Formula & Symmetry & Method & Result \\
\hline
HfNb2C & P63/mmc & MS2 & calculated band-gap energy 0.00 eV \\
HfTi$_2$C$_3$ & P$\bar{3}$m1 & SevenNet-0 (machine-learned potential) & C$_{44}$ 168.9 GPa; Hill-averaged Poisson ratio 0.265; longitudinal wave velocity of the polycrystalline aggregate 7.540 km/s; polycrystalline transverse sound velocity 4.263 km/s; Debye temperature from elastic wave velocities 633.5 K \\